Simulation summary

## Y2ScInN4 (space group R3m)
MACE-MPA-0+D3(BJ) (machine-learned potential) results
lowest zone-center optical phonon frequency (negative if imaginary): 81.06 cm-1

## Co2NiGaN (space group P4/mmm)
PBEsol results
ΔEf: -0.25 eV per atom

## SrCaAl4Si4 (space group P2/m), -1% (001) biaxial strain
PBE results
mean atomic volume: 21.7 Å³ per atom

## LaNi2B2C (space group I4/mmm)
rSCAN results
density of states N(E) averaged over approximately EF ± 0.2 eV: 0.353 states/eV per atom